Calculated properties

PBEsol+DMFT predicts that Ca2Fe3RuSi2P2 [C2, no. 5] has a largest long-lived d-shell local moment in the paramagnetic state of 0.373 Bohr magnetons, a largest instantaneous d-electron local moment of 1.710 Bohr magnetons and an effective mass enhancement of 1.385.
PBEsol+DMFT gives Ga substituting for Co in MnRhCoGe [F-43m] (12.5% Ga) a largest long-lived d-shell local moment in the paramagnetic state of 3.671 Bohr magnetons and a largest instantaneous d-electron local moment of 3.807 Bohr magnetons.
PBEsol+DMFT gives Co8Pt [I4/mmm] a largest long-lived d-shell local moment in the paramagnetic state of 0.897 Bohr magnetons and a largest instantaneous d-electron local moment of 1.667 Bohr magnetons.
PBEsol+DMFT predicts that W2Mo2RuRhCo10 [Imm2, no. 44] has a largest long-lived d-shell local moment in the paramagnetic state of 0.281 Bohr magnetons, a largest instantaneous d-electron local moment of 1.771 Bohr magnetons and an effective mass enhancement of 1.494.
PBEsol+DMFT predicts that a (100) slab of SmRuGe [P4/nmm, no. 129] (6.4 Å thick) has a largest long-lived d-shell local moment in the paramagnetic state of 0.155 Bohr magnetons, a largest instantaneous d-electron local moment of 1.491 Bohr magnetons and an effective mass enhancement of 1.096.
PBEsol+DMFT gives a neutral H-site vacancy (V_H) in H2MnAsO5 [C2/c, no. 15] (36-atom simulation cell) (remark: not the ground state) a largest long-lived d-shell local moment in the paramagnetic state of 3.916 Bohr magnetons and a largest instantaneous d-electron local moment of 3.995 Bohr magnetons.
PBEsol+DMFT predicts that As on the S site (As_S) (next to 3 Cr and 1 Ni) in Cr4NiGaS8 [I-4m2, no. 119] (on 1 of 16 sublattice sites) has a largest long-lived d-shell local moment in the paramagnetic state of 3.022 Bohr magnetons and a largest instantaneous d-electron local moment of 3.265 Bohr magnetons.
PBEsol+DMFT gives As substituting for P in LaFe2PN [Cmcm] (1 in 6) a largest long-lived d-shell local moment in the paramagnetic state of 0.661 Bohr magnetons and a largest instantaneous d-electron local moment of 1.938 Bohr magnetons.
PBEsol+DMFT predicts that P on the As site (P_As) in BaNi2As2O8 [R-3, no. 148] (on 1 of 8 sublattice sites) has a largest long-lived d-shell local moment in the paramagnetic state of 1.874 Bohr magnetons and a largest instantaneous d-electron local moment of 1.908 Bohr magnetons.
PBEsol+DMFT gives Ca substituting for Ba in LiBa2RuO6 [Fm-3m] (1 in 8) a largest long-lived d-shell local moment in the paramagnetic state of 0.455 Bohr magnetons and a largest instantaneous d-electron local moment of 1.744 Bohr magnetons.
PBEsol+DMFT gives a (100) slab of FeRhNi2 [I4/mmm, no. 139] (3.6 Å thick) a largest long-lived d-shell local moment in the paramagnetic state of 2.846 Bohr magnetons and a largest instantaneous d-electron local moment of 2.978 Bohr magnetons.
PBEsol+DMFT gives a (10-11) slab of AlB2-type chromium diboride [P6/mmm, no. 191] (3.9 Å thick) a largest long-lived d-shell local moment in the paramagnetic state of 0.603 Bohr magnetons, a largest instantaneous d-electron local moment of 2.017 Bohr magnetons and an effective mass enhancement of 1.646.
PBEsol+DMFT gives ordered RuCl2.5I0.5 [Amm2, no. 38] a largest long-lived d-shell local moment in the paramagnetic state of 0.278 Bohr magnetons and a largest instantaneous d-electron local moment of 1.397 Bohr magnetons.
PBEsol+DMFT predicts that TaNbCo3Al3 [P4mm, no. 99] has a largest long-lived d-shell local moment in the paramagnetic state of 0.350 Bohr magnetons and a largest instantaneous d-electron local moment of 1.743 Bohr magnetons.
PBEsol+DMFT gives iron monosilicide [Pm-3m, no. 221] a largest long-lived d-shell local moment in the paramagnetic state of 0.109 Bohr magnetons, a largest instantaneous d-electron local moment of 1.553 Bohr magnetons and an effective mass enhancement of 1.309.
PBEsol+DMFT gives CuAu-I-type PtMn (remark: not the ground state) a largest long-lived d-shell local moment in the paramagnetic state of 3.901 Bohr magnetons and a largest instantaneous d-electron local moment of 4.009 Bohr magnetons.